Computed values

Formula; Space group; Case; Theory; Result
(110) CoTa8 surface; I4/mmm, tetragonal; slab thickness = 6.8 Å; HISS; density of states within about 0.2 eV of the Fermi level 0.828 states/eV per atom
CoNiCu2; P3m1; (11-20) surface, 3.7 Å film; HSE06 hybrid DFT; "density of states within about 0.2 eV of the Fermi level 0.197 states/eV per atom; spin polarisation near the Fermi level -6.34 %; largest spin moment on one atom 2.152 μB"
NiTaB; Cmcm, orthorhombic; -; DFT (PBEsol); density of states within about 0.2 eV of the Fermi level 0.340 states/eV per atom
LaY2ScIn4; R-3m; (11-20) surface, 13.1 Å film; vdW-DF3-opt1; density of states within about 0.2 eV of the Fermi level 0.895 states/eV per atom